Relaxed structures from a DFT study of these cases:
- AlCl3 adsorbed on a full inhibitor layer of aniline (bound by aniline → C6H6N* + ½ H2; 5.4 per nm²) on bare Cu(111)
- the reaction AlCl3 → AlCl2* + Cl* at a full inhibitor layer of aniline (bound by aniline → C6H6N* + ½ H2; 5.4 per nm²) on bare Cu(111)
- the reaction [C6H6N]* + AlCl3 → Cl* + [C6H6N]AlCl2 at a full inhibitor layer of aniline (bound by aniline → C6H6N* + ½ H2; 5.4 per nm²) on bare Cu(111)
- AlCl3 adsorbed on a full inhibitor layer of aniline (bound by aniline → C6H6N* + ½ H2; 5.4 per nm²), less one molecule per cell, on bare Cu(111)
- the reaction AlCl3 → AlCl2* + Cl* at a full inhibitor layer of aniline (bound by aniline → C6H6N* + ½ H2; 5.4 per nm²), less one molecule per cell, on bare Cu(111)
- the reaction [C6H6N]* + AlCl3 → Cl* + [C6H6N]AlCl2 at a full inhibitor layer of aniline (bound by aniline → C6H6N* + ½ H2; 5.4 per nm²), less one molecule per cell, on bare Cu(111)

They can include metastable forms and reference structures, such as a clean host or a free molecule. Learned potentials proposed many of the starting structures, and made any amorphous part.

A slab (AlC48Cl3Cu108H48N8), relaxed in r2SCAN+rVV10 with the first 54 atoms held:
216
Lattice="13.0813 0 0 -6.5407 11.3288 0 0 0 30" pbc="T T F"
Cu 2.907 0 6
Cu 7.267 0 6
Cu 11.628 0 6
Cu 0.727 1.259 6
Cu 5.087 1.259 6
Cu 9.448 1.259 6
Cu -1.454 2.518 6
Cu 2.907 2.518 6
Cu 7.267 2.518 6
Cu 0.727 3.776 6
Cu 5.087 3.776 6
Cu 9.448 3.776 6
Cu -1.454 5.035 6
Cu 2.907 5.035 6
Cu 7.267 5.035 6
Cu -3.634 6.294 6
Cu 0.727 6.294 6
Cu 5.087 6.294 6
Cu -1.454 7.553 6
Cu 2.907 7.553 6
Cu 7.267 7.553 6
Cu -3.634 8.811 6
Cu 0.727 8.811 6
Cu 5.087 8.811 6
Cu -5.814 10.07 6
Cu -1.453 10.07 6
Cu 2.907 10.07 6
Cu 1.454 0 8.056
Cu 5.814 0 8.056
Cu 10.174 0 8.056
Cu -0.727 1.259 8.056
Cu 3.634 1.259 8.056
Cu 7.994 1.259 8.056
Cu 1.454 2.518 8.056
Cu 5.814 2.518 8.056
Cu 10.174 2.518 8.056
Cu -0.727 3.776 8.056
Cu 3.634 3.776 8.056
Cu 7.994 3.776 8.056
Cu -2.907 5.035 8.056
Cu 1.454 5.035 8.056
Cu 5.814 5.035 8.056
Cu -0.727 6.294 8.056
Cu 3.634 6.294 8.056
Cu 7.994 6.294 8.056
Cu -2.907 7.553 8.056
Cu 1.454 7.553 8.056
Cu 5.814 7.553 8.056
Cu -5.087 8.811 8.056
Cu -0.727 8.811 8.056
Cu 3.634 8.811 8.056
Cu -2.907 10.07 8.056
Cu 1.454 10.07 8.056
Cu 5.814 10.07 8.056
Cu 8.677 0.005 10.072
Cu 6.527 1.208 10.099
Cu 2.171 1.28 10.139
Cu 10.896 1.256 10.102
Cu 4.349 2.498 10.085
Cu 8.716 2.52 10.086
Cu 6.494 3.748 10.095
Cu 10.894 3.745 10.09
Cu 2.184 3.778 10.109
Cu 0.017 5.042 10.079
Cu 4.328 5.005 10.133
Cu 8.745 4.994 10.129
Cu -2.225 6.276 10.095
Cu 2.193 6.318 10.118
Cu 6.562 6.272 10.089
Cu 0.018 7.539 10.114
Cu 4.372 7.538 10.079
Cu 8.721 7.543 10.149
Cu -2.191 8.795 10.074
Cu 2.179 8.803 10.068
Cu 4.386 10.041 10.066
Cu -4.354 10.057 10.113
Cu -0.044 10.053 10.131
Cu -6.521 11.319 10.099
Cu -2.229 11.304 10.135
Cu -0.023 2.474 10.16
Cu 6.542 8.746 10.166
Cu -1.43 5.035 12.023
Cu -1.435 7.5 12.037
Cu 2.908 10.157 11.981
Cu 11.629 0.006 12.066
Cu 5.089 1.212 12.075
Cu 9.415 1.221 12.094
Cu 7.259 2.437 12.071
Cu 0.717 3.761 12.074
Cu 7.26 4.923 12.056
Cu 5.123 6.248 12.055
Cu 3.022 7.67 12.128
Cu 0.784 8.799 12.113
Cu 7.263 10.015 12.076
Cu 2.828 0.078 12.204
Cu -1.452 2.53 12.242
Cu 2.96 2.604 12.164
Cu 5.124 3.735 12.232
Cu 9.431 3.659 12.235
Cu 2.847 5.166 12.176
Cu 9.442 6.209 12.236
Cu 0.707 6.308 12.236
Cu -3.614 8.787 12.16
Cu 5.155 8.819 12.224
Cu -1.534 10.026 12.183
Cu 0.691 1.239 12.281
Cu 7.279 7.434 12.293
Cu 0.68 11.289 12.273
N 3.961 3.315 13.8
N 1.892 6.004 13.815
N 3.895 8.608 13.763
N -2.633 9.368 13.814
N 1.821 0.766 13.878
N 10.757 3.297 13.856
H 7.283 4.23 13.946
N 8.381 6.743 13.876
N 0.504 10.154 13.887
H 3.506 4.195 14.042
H -2.347 4.302 14.047
H -1.523 6.863 13.966
H 2.346 6.887 14.045
H -0.168 9.391 13.987
H 3.417 9.488 13.967
H 7.153 9.668 14.093
H 2.278 1.627 14.173
H 0.708 3.605 14.242
H -4.29 7.605 14.232
H -3.074 10.221 14.154
H 5.126 0.874 14.308
H 5.105 6.239 14.32
H 11.615 0.779 14.387
H 8.15 1.099 14.708
C 7.6 4.64 14.913
C -1.677 7.374 14.923
C 4.314 2.746 15.039
C 1.549 5.429 15.046
C 8.153 5.922 14.996
C 4.317 8.13 15.016
C -2.246 8.653 14.962
C -5.615 10.124 15.04
C 1.525 0.057 15.053
C 10.891 2.681 15.111
C 0.957 4.17 15.146
C 0.996 10.401 15.136
C 4.897 1.484 15.185
C 4.91 6.879 15.186
C 11.377 1.377 15.269
C 8.107 0.321 15.468
H 6.971 2.869 15.93
H 0.429 8.466 15.901
C 7.409 3.853 16.037
H -0.914 5.703 16.017
H 3.689 9.915 16.018
H 3.584 4.459 16.102
C -1.339 6.695 16.085
C 0.881 9.418 16.147
C 4.04 3.484 16.198
H 10.223 4.425 16.168
C 1.838 6.12 16.235
H 2.306 7.094 16.18
H 6.818 8.428 16.155
C 4.109 8.925 16.151
C -2.458 9.218 16.227
C 7.261 9.412 16.209
C 1.874 0.594 16.303
H 2.344 1.567 16.348
C 10.617 3.422 16.272
C 8.498 6.381 16.276
H -2.912 10.197 16.291
H 0.236 2.637 16.438
C 0.682 3.618 16.385
H -4.149 7.366 16.38
C 11.628 0.866 16.534
C 5.185 0.994 16.456
C 5.238 6.43 16.456
H 5.617 0.009 16.564
H 5.691 5.458 16.569
H 5.502 11.201 16.627
C 8.535 0.567 16.743
H 8.937 1.539 16.993
C 7.745 4.331 17.3
C -1.549 7.277 17.33
C 8.29 5.604 17.406
C -2.115 8.544 17.389
C 4.427 8.466 17.418
C 1.417 9.623 17.39
C -5.467 9.954 17.441
C 10.861 2.905 17.533
C 4.344 2.999 17.455
C 1.556 5.565 17.472
C -4.9 11.221 17.477
C 4.916 1.742 17.595
C 0.976 4.306 17.558
C 4.987 7.205 17.581
C 11.386 1.625 17.676
C 1.962 10.885 17.739
H 1.425 8.812 18.111
H 7.585 3.713 18.175
H -1.281 6.742 18.233
H 4.124 3.607 18.326
H -2.294 9.022 18.344
H 4.249 9.095 18.283
H 1.93 0.34 18.422
H 10.638 3.508 18.406
H 8.567 6.003 18.376
H 1.8 6.122 18.371
H 7.446 9.39 18.351
H 2.816 10.905 18.429
H 0.751 3.858 18.519
H 5.14 1.341 18.574
H 5.244 6.835 18.566
H 11.601 1.22 18.659
Al 1.201 11.201 19.755
Cl -0.816 10.607 20.006
Cl 8.122 1.923 20.12
Cl 2.502 9.869 20.792

A slab (AlC48Cl3Cu108H48N8), relaxed in r2SCAN+rVV10 with the first 54 atoms held:
216
Lattice="13.0813 0 0 -6.5407 11.3288 0 0 0 30" pbc="T T F"
Cu 2.907 0 6
Cu 7.267 0 6
Cu 11.628 0 6
Cu 0.727 1.259 6
Cu 5.087 1.259 6
Cu 9.448 1.259 6
Cu -1.454 2.518 6
Cu 2.907 2.518 6
Cu 7.267 2.518 6
Cu 0.727 3.776 6
Cu 5.087 3.776 6
Cu 9.448 3.776 6
Cu -1.454 5.035 6
Cu 2.907 5.035 6
Cu 7.267 5.035 6
Cu -3.634 6.294 6
Cu 0.727 6.294 6
Cu 5.087 6.294 6
Cu -1.454 7.553 6
Cu 2.907 7.553 6
Cu 7.267 7.553 6
Cu -3.634 8.811 6
Cu 0.727 8.811 6
Cu 5.087 8.811 6
Cu -5.814 10.07 6
Cu -1.453 10.07 6
Cu 2.907 10.07 6
Cu 1.454 0 8.056
Cu 5.814 0 8.056
Cu 10.174 0 8.056
Cu -0.727 1.259 8.056
Cu 3.634 1.259 8.056
Cu 7.994 1.259 8.056
Cu 1.454 2.518 8.056
Cu 5.814 2.518 8.056
Cu 10.174 2.518 8.056
Cu -0.727 3.776 8.056
Cu 3.634 3.776 8.056
Cu 7.994 3.776 8.056
Cu -2.907 5.035 8.056
Cu 1.454 5.035 8.056
Cu 5.814 5.035 8.056
Cu -0.727 6.294 8.056
Cu 3.634 6.294 8.056
Cu 7.994 6.294 8.056
Cu -2.907 7.553 8.056
Cu 1.454 7.553 8.056
Cu 5.814 7.553 8.056
Cu -5.087 8.811 8.056
Cu -0.727 8.811 8.056
Cu 3.634 8.811 8.056
Cu -2.907 10.07 8.056
Cu 1.454 10.07 8.056
Cu 5.814 10.07 8.056
Cu 8.691 0.036 10.134
Cu 6.528 1.202 10.093
Cu 10.878 1.247 10.121
Cu 2.173 1.272 10.142
Cu 4.348 2.493 10.077
Cu 8.722 2.496 10.062
Cu -2.153 3.739 10.053
Cu 6.496 3.742 10.083
Cu 2.183 3.771 10.105
Cu 0.019 5.045 10.085
Cu 4.326 4.999 10.124
Cu 8.718 5.037 10.053
Cu -2.224 6.275 10.094
Cu 2.193 6.317 10.117
Cu 6.544 6.281 10.076
Cu 0.026 7.542 10.121
Cu 4.362 7.543 10.076
Cu 8.716 7.552 10.147
Cu -2.187 8.79 10.068
Cu 2.178 8.81 10.077
Cu 4.38 10.045 10.068
Cu -4.351 10.055 10.11
Cu -0.03 10.052 10.133
Cu -6.522 11.316 10.096
Cu -2.227 11.297 10.131
Cu -0.023 2.457 10.171
Cu 6.533 8.747 10.162
Cu 7.284 2.439 12.043
Cu 9.442 3.797 11.962
Cu 7.251 4.938 12.022
Cu -1.451 5.006 12.045
Cu 5.112 6.241 12.039
Cu -1.424 7.49 12.032
Cu 2.928 10.163 12
Cu 5.105 1.202 12.06
Cu 0.703 3.744 12.067
Cu 3.018 7.658 12.133
Cu 0.797 8.804 12.142
Cu 7.273 9.997 12.069
Cu 5.118 11.301 12.065
Cu 2.838 0.059 12.211
Cu 2.962 2.584 12.155
Cu 5.128 3.723 12.215
Cu 2.844 5.147 12.167
Cu 9.439 6.23 12.233
Cu 0.708 6.294 12.237
Cu -3.606 8.777 12.16
Cu 5.149 8.804 12.236
Cu -1.527 10.016 12.162
Cu 0.698 1.217 12.304
Cu 9.468 1.262 12.315
Cu -1.452 2.521 12.254
Cu 7.27 7.429 12.289
Cu 0.699 11.291 12.299
N 10.325 2.382 13.791
N 3.973 3.276 13.784
N 1.9 5.967 13.812
N 3.911 8.538 13.791
N -2.591 9.292 13.813
N 1.837 0.716 13.898
H 9.755 3.223 13.933
H 7.203 4.214 13.882
H -1.603 6.724 13.91
N 8.347 6.716 13.877
N 0.515 10.099 13.891
H 3.519 4.152 14.04
H -0.233 9.409 13.986
H 3.421 9.406 14.013
H 0.742 3.541 14.141
H 2.354 6.842 14.066
H 7.167 9.616 14.097
H 2.285 1.579 14.199
H -3.008 10.147 14.176
H 5.13 0.819 14.255
H 5.144 6.162 14.293
H -4.338 7.572 14.259
H 11.56 0.123 14.625
H 8.224 0.967 14.801
C 7.603 4.563 14.842
C -1.693 7.239 14.873
C -2.21 8.54 14.942
C 4.339 2.691 15.012
C 1.56 5.345 15.02
C 8.169 5.838 14.96
C 4.35 8.036 15.03
C -5.553 10.04 15.041
C 4.921 1.427 15.139
C 10.801 2.088 15.082
C 0.979 4.077 15.066
C 1.027 10.275 15.15
C -4.955 11.304 15.064
C 4.954 6.786 15.171
C 11.406 0.873 15.401
C 8.162 0.167 15.532
H 6.993 2.751 15.801
H 0.433 8.317 15.831
C 7.45 3.722 15.937
H 10.184 3.998 15.855
H -0.982 5.518 15.922
C -1.355 6.529 16.016
C 10.619 3.035 16.102
H 3.62 4.389 16.104
H 6.913 8.315 16.133
C 0.895 9.253 16.119
H 3.717 9.791 16.079
C 4.081 3.416 16.183
C 1.841 5.983 16.238
C 8.571 6.23 16.247
H 2.312 6.958 16.228
C 4.149 8.804 16.184
C -2.374 9.09 16.219
C 7.367 9.294 16.197
C 1.973 0.479 16.318
H 0.269 2.476 16.273
C 0.702 3.464 16.274
H -2.791 10.083 16.307
C 5.23 0.925 16.399
H 2.433 1.456 16.376
C 5.311 6.318 16.427
H -4.071 7.208 16.384
H 5.774 5.35 16.517
H -0.881 11.267 16.491
C 11.763 0.599 16.715
C 8.586 0.358 16.82
H 5.671 10.973 16.946
H 9.009 1.309 17.112
C 7.842 4.135 17.205
C 8.404 5.399 17.345
C -1.513 7.101 17.273
C 10.966 2.75 17.412
C 4.409 2.921 17.431
C 1.553 5.372 17.448
C 4.494 8.327 17.438
C -2.034 8.385 17.363
C 1.41 9.408 17.379
C -5.309 9.799 17.43
C 0.983 4.105 17.477
C -4.75 11.07 17.48
C 4.989 1.666 17.55
C 5.07 7.07 17.571
C 11.534 1.521 17.731
C 1.971 10.646 17.78
H 7.711 3.481 18.057
H 1.392 8.573 18.073
H 10.786 3.492 18.181
H -1.247 6.544 18.164
H 4.205 3.521 18.31
H 8.724 5.75 18.32
H -2.176 8.853 18.329
H 4.321 8.939 18.317
H 7.642 9.209 18.329
H 2.114 0.165 18.425
H 0.762 3.614 18.418
H 1.79 5.889 18.372
H 5.23 1.258 18.521
H 5.348 6.686 18.545
H 2.804 10.625 18.495
H 11.801 1.284 18.754
Al 1.177 11.004 19.779
Cl -0.873 10.514 19.986
Cl 8.175 1.717 20.107
Cl 2.391 9.626 20.857

A slab (C48Cu108H48N8), relaxed in r2SCAN+rVV10 with the first 54 atoms held:
212
Lattice="13.0813 0 0 -6.5407 11.3288 0 0 0 27.5" pbc="T T F"
Cu 2.907 0 6
Cu 7.267 0 6
Cu 11.628 0 6
Cu 0.727 1.259 6
Cu 5.087 1.259 6
Cu 9.448 1.259 6
Cu -1.454 2.518 6
Cu 2.907 2.518 6
Cu 7.267 2.518 6
Cu 0.727 3.776 6
Cu 5.087 3.776 6
Cu 9.448 3.776 6
Cu -1.454 5.035 6
Cu 2.907 5.035 6
Cu 7.267 5.035 6
Cu -3.634 6.294 6
Cu 0.727 6.294 6
Cu 5.087 6.294 6
Cu -1.454 7.553 6
Cu 2.907 7.553 6
Cu 7.267 7.553 6
Cu -3.634 8.811 6
Cu 0.727 8.811 6
Cu 5.087 8.811 6
Cu -5.814 10.07 6
Cu -1.453 10.07 6
Cu 2.907 10.07 6
Cu 1.454 0 8.055
Cu 5.814 0 8.055
Cu 10.174 0 8.055
Cu -0.727 1.259 8.055
Cu 3.634 1.259 8.055
Cu 7.994 1.259 8.055
Cu 1.454 2.518 8.055
Cu 5.814 2.518 8.055
Cu 10.174 2.518 8.055
Cu -0.727 3.776 8.055
Cu 3.634 3.776 8.055
Cu 7.994 3.776 8.055
Cu -2.907 5.035 8.055
Cu 1.454 5.035 8.055
Cu 5.814 5.035 8.055
Cu -0.727 6.294 8.055
Cu 3.634 6.294 8.055
Cu 7.994 6.294 8.055
Cu -2.907 7.553 8.055
Cu 1.454 7.553 8.055
Cu 5.814 7.553 8.055
Cu -5.087 8.811 8.055
Cu -0.727 8.811 8.055
Cu 3.634 8.811 8.055
Cu -2.907 10.07 8.055
Cu 1.454 10.07 8.055
Cu 5.814 10.07 8.055
Cu 8.687 -0.001 10.071
Cu 6.535 1.209 10.097
Cu 10.892 1.234 10.075
Cu 2.173 1.277 10.137
Cu -0.002 2.476 10.113
Cu 4.344 2.497 10.083
Cu 8.714 2.518 10.072
Cu 6.49 3.745 10.093
Cu 2.174 3.778 10.112
Cu 10.903 3.754 10.077
Cu 4.32 5.001 10.132
Cu 8.733 5.03 10.097
Cu 0.003 5.055 10.094
Cu -2.215 6.282 10.106
Cu 2.187 6.316 10.132
Cu 6.553 6.275 10.087
Cu 4.362 7.539 10.085
Cu 0.03 7.551 10.15
Cu -2.185 8.791 10.079
Cu 2.176 8.8 10.096
Cu -0.03 10.047 10.142
Cu 4.384 10.036 10.079
Cu -4.355 10.056 10.114
Cu -6.525 11.321 10.097
Cu -2.225 11.3 10.128
Cu -4.358 7.556 10.151
Cu 6.531 8.748 10.16
Cu 7.275 4.924 12.038
Cu 5.11 6.235 12.048
Cu 2.931 10.159 12
Cu 11.622 0.006 12.091
Cu 5.099 1.212 12.059
Cu 9.453 1.27 12.097
Cu 7.287 2.452 12.066
Cu 11.6 2.493 12.123
Cu 0.668 3.741 12.064
Cu 9.462 3.735 12.124
Cu -1.487 4.992 12.088
Cu -1.43 7.492 12.061
Cu 7.247 10.02 12.068
Cu 2.815 0.08 12.193
Cu 2.948 2.595 12.166
Cu 5.103 3.727 12.226
Cu 2.817 5.127 12.184
Cu 9.446 6.266 12.245
Cu 3.012 7.633 12.157
Cu -3.601 8.813 12.181
Cu 0.798 8.811 12.217
Cu 5.136 8.806 12.248
Cu -1.515 10.026 12.161
Cu 0.712 11.318 12.239
Cu 0.666 1.246 12.277
Cu 0.693 6.289 12.255
Cu 7.267 7.448 12.258
N 3.95 3.302 13.82
H 6.955 4.499 13.803
N 3.939 8.426 13.813
N -2.579 9.471 13.819
N 0.703 10.122 13.817
N 1.813 0.765 13.859
N 1.824 5.879 13.859
N 8.314 6.892 13.865
H -1.505 6.958 14.025
H 5.308 0.952 14.144
H 0.339 3.62 14.119
H 3.477 4.162 14.097
H 2.32 6.724 14.134
H 3.457 9.288 14.069
H 7.254 9.615 14.056
H -0.208 9.753 14.091
H -3.012 10.338 14.136
H 2.25 1.634 14.163
H 5.178 6.034 14.241
H 8.978 0.798 14.327
H -4.395 7.738 14.293
C 7.666 4.654 14.631
C 8.228 5.918 14.86
C 1.468 0.07 15.03
C 4.345 2.684 15.02
C 1.394 5.271 15.045
C -1.652 7.492 14.971
C 4.377 7.879 15.034
C -2.217 8.772 14.986
C -5.61 10.109 15.01
C 1.377 10.387 15.029
C 5.04 1.474 15.067
C 0.644 4.09 15.06
C 4.993 6.63 15.139
C 8.77 0.157 15.185
H 7.31 2.667 15.347
C 7.755 3.63 15.565
H -0.966 5.815 16.096
C 8.734 6.162 16.144
C -1.336 6.828 16.145
H 6.856 8.393 16.121
H 0.447 8.74 16.054
H 3.777 9.613 16.14
H -0.352 2.598 16.224
C 4.035 3.302 16.241
H 3.482 4.231 16.233
C 4.183 8.615 16.211
C -2.452 9.356 16.241
C 7.229 9.407 16.178
C 1.084 9.611 16.162
H 5.992 0.003 16.291
C 1.719 0.646 16.285
C 5.439 0.93 16.28
H 2.154 1.636 16.334
C 0.237 3.508 16.251
C 1.722 5.852 16.283
H 2.292 6.776 16.303
H -2.915 10.333 16.288
C 9.261 0.505 16.439
H 5.876 5.176 16.436
C 5.382 6.135 16.378
H -3.984 7.153 16.386
H 9.893 1.379 16.547
C 8.343 3.867 16.8
C 8.791 5.154 17.092
C 4.436 2.758 17.45
C -1.535 7.437 17.379
C 4.531 8.102 17.447
C -2.102 8.705 17.415
C -5.611 9.995 17.416
C 1.549 9.984 17.414
C 5.148 1.566 17.481
H 8.415 3.076 17.534
C 0.597 4.077 17.47
C 1.338 5.255 17.472
C 5.135 6.853 17.542
C -5.103 11.287 17.457
C 2.36 11.106 17.568
H 9.203 5.377 18.07
H -1.289 6.908 18.291
H 4.357 8.704 18.332
H 1.274 9.384 18.275
H 7.27 9.443 18.326
H 1.646 0.438 18.408
H 5.476 1.131 18.417
H 4.189 3.281 18.368
H 0.308 3.603 18.4
H 1.621 5.722 18.41
H -2.297 9.196 18.363
H 9.263 0.101 18.537
H 5.44 6.449 18.501
H 11.409 2.467 19.087
N 10.415 2.342 19.288
C 9.953 3.432 19.884
H -1.295 4.595 19.919
H 7.968 2.6 20.039
C 8.567 3.479 20.249
C -2.348 4.601 20.181
C 8.018 4.6 20.826
C -2.917 5.711 20.762
H -2.306 6.584 20.969
H 6.965 4.611 21.084
C 8.804 5.729 21.087
H 8.364 6.608 21.54

A slab (AlC48Cl3Cu108H48N8), relaxed in r2SCAN+rVV10 with the first 54 atoms held:
216
Lattice="13.0813 0 0 -6.5407 11.3288 0 0 0 30" pbc="T T F"
Cu 2.907 0 6
Cu 7.267 0 6
Cu 11.628 0 6
Cu 0.727 1.259 6
Cu 5.087 1.259 6
Cu 9.448 1.259 6
Cu -1.454 2.518 6
Cu 2.907 2.518 6
Cu 7.267 2.518 6
Cu 0.727 3.776 6
Cu 5.087 3.776 6
Cu 9.448 3.776 6
Cu -1.454 5.035 6
Cu 2.907 5.035 6
Cu 7.267 5.035 6
Cu -3.634 6.294 6
Cu 0.727 6.294 6
Cu 5.087 6.294 6
Cu -1.454 7.553 6
Cu 2.907 7.553 6
Cu 7.267 7.553 6
Cu -3.634 8.811 6
Cu 0.727 8.811 6
Cu 5.087 8.811 6
Cu -5.814 10.07 6
Cu -1.453 10.07 6
Cu 2.907 10.07 6
Cu 1.454 0 8.056
Cu 5.814 0 8.056
Cu 10.174 0 8.056
Cu -0.727 1.259 8.056
Cu 3.634 1.259 8.056
Cu 7.994 1.259 8.056
Cu 1.454 2.518 8.056
Cu 5.814 2.518 8.056
Cu 10.174 2.518 8.056
Cu -0.727 3.776 8.056
Cu 3.634 3.776 8.056
Cu 7.994 3.776 8.056
Cu -2.907 5.035 8.056
Cu 1.454 5.035 8.056
Cu 5.814 5.035 8.056
Cu -0.727 6.294 8.056
Cu 3.634 6.294 8.056
Cu 7.994 6.294 8.056
Cu -2.907 7.553 8.056
Cu 1.454 7.553 8.056
Cu 5.814 7.553 8.056
Cu -5.087 8.811 8.056
Cu -0.727 8.811 8.056
Cu 3.634 8.811 8.056
Cu -2.907 10.07 8.056
Cu 1.454 10.07 8.056
Cu 5.814 10.07 8.056
Cu 8.706 0.006 10.054
Cu 6.532 1.249 10.075
Cu 10.893 1.229 10.077
Cu 2.187 1.27 10.119
Cu -0.003 2.471 10.105
Cu 4.35 2.499 10.088
Cu 8.718 2.519 10.096
Cu 6.492 3.744 10.121
Cu 10.909 3.737 10.074
Cu 2.185 3.777 10.095
Cu 0.001 5.047 10.075
Cu 4.323 5.001 10.139
Cu 8.721 5.042 10.093
Cu -2.228 6.287 10.108
Cu 2.187 6.316 10.137
Cu 6.539 6.295 10.083
Cu 0.018 7.542 10.144
Cu 4.345 7.539 10.091
Cu -2.183 8.804 10.099
Cu 2.149 8.787 10.11
Cu 6.536 8.752 10.134
Cu 4.381 10.035 10.088
Cu -4.341 10.06 10.101
Cu -6.533 11.315 10.095
Cu -2.203 11.284 10.15
Cu -4.356 7.569 10.175
Cu -0.033 10.021 10.164
Cu 0.696 3.737 12.033
Cu -1.458 5.021 12.047
Cu 7.231 4.979 12.041
Cu 7.291 9.996 12.044
Cu 2.859 10.141 11.987
Cu 7.256 0.004 12.074
Cu 5.114 1.21 12.061
Cu 9.449 1.25 12.109
Cu 7.277 2.5 12.137
Cu 11.632 2.481 12.113
Cu 2.965 2.591 12.145
Cu 9.446 3.789 12.074
Cu 5.092 6.233 12.066
Cu -1.452 7.501 12.063
Cu 5.108 11.255 12.099
Cu 2.86 0.066 12.18
Cu 0.731 1.233 12.206
Cu 2.824 5.134 12.191
Cu 0.681 6.267 12.204
Cu 3.001 7.663 12.209
Cu 5.18 8.749 12.194
Cu -3.553 8.849 12.203
Cu 5.092 3.748 12.286
Cu 9.396 6.293 12.264
Cu 7.269 7.454 12.277
Cu 0.758 8.846 12.313
Cu -1.419 10.035 12.34
N 1.834 0.768 13.822
N 1.732 5.783 13.848
N 4.037 8.562 13.786
N 3.898 3.267 13.862
N -2.638 9.508 13.914
H 3.694 9.513 13.931
Cl 11.226 1.071 14.041
N 8.21 7.024 14.002
H 7.163 9.664 14.037
H 2.279 1.632 14.123
H 0.34 3.446 14.063
H 3.372 4.1 14.123
H 2.161 6.658 14.149
H 5.341 0.986 14.204
H 6.861 4.675 14.227
H -1.78 6.968 14.209
N 0.775 8.687 14.206
H -3.052 10.401 14.179
Cl 10.465 4.428 14.273
H -4.388 7.876 14.278
H 2.083 11.014 14.329
Cl 7.945 2.173 14.443
H 0.265 7.854 14.483
H 4.542 6.002 14.582
C 1.404 0.121 14.987
C 0.546 3.963 15.006
C 1.235 5.179 15.009
C -5.729 10.188 14.98
C 4.987 1.456 15.126
C 4.23 2.627 15.065
C 7.882 6.356 15.145
C -1.953 7.495 15.15
C 4.226 8.074 15.087
C -2.382 8.827 15.112
C 7.24 5.095 15.163
C 1.068 9.414 15.328
C 1.778 10.62 15.296
C 4.45 6.73 15.388
Al 8.869 3.751 15.611
H 4.129 10.037 15.928
H -0.444 2.444 16.128
H 6.55 8.582 16.113
C 1.599 0.729 16.235
C 0.091 3.384 16.181
C 4.172 8.984 16.155
C 6.993 9.562 16.159
H 5.959 0.001 16.349
C 5.349 0.894 16.341
H 2.057 1.704 16.271
C 3.781 3.167 16.284
H 6.281 3.561 16.347
H 3.13 4.031 16.264
H -1.454 5.792 16.334
C 1.438 5.8 16.256
H 1.956 6.748 16.293
C -2.63 9.452 16.347
H 9.288 0.842 16.408
C 6.842 4.487 16.39
C -1.79 6.82 16.35
C 8.228 6.879 16.416
H -3.002 10.467 16.357
H -4.313 7.81 16.451
C 2.141 11.274 16.465
C 0.698 8.935 16.606
C 4.501 6.322 16.715
H 0.135 8.02 16.669
H 4.617 5.277 16.938
H 10.783 3.762 17.018
N 9.819 3.457 17.105
C 1.225 0.109 17.416
C 0.342 3.987 17.411
C 1.013 5.207 17.434
C 7.193 10.175 17.391
C 4.938 1.468 17.541
C 4.137 2.605 17.5
C 4.219 8.569 17.471
C -2.438 8.785 17.548
C 7.132 5.083 17.601
C 7.849 6.28 17.594
C -2.02 7.46 17.565
C 1.788 10.771 17.71
C 4.366 7.221 17.764
C 1.043 9.595 17.764
H 7.698 2.119 18.002
H 0.026 3.504 18.328
H 4.159 9.309 18.26
H 6.9 9.67 18.304
H 1.396 0.623 18.357
H 3.773 3.058 18.416
C 9.478 3.248 18.436
H 1.21 5.711 18.374
H 5.226 1.018 18.484
H 6.826 4.617 18.526
H 8.128 6.751 18.53
H -1.884 6.926 18.498
H -2.642 9.312 18.475
H 2.096 11.279 18.614
H 0.738 9.18 18.719
C 8.325 2.535 18.784
H 4.393 6.87 18.79
H -1.927 4.338 19.22
C 10.27 3.763 19.473
C 7.978 2.348 20.114
H 7.08 1.789 20.352
C 9.923 3.564 20.801
C 8.772 2.858 21.136
H 10.554 3.974 21.581
H 8.501 2.707 22.173
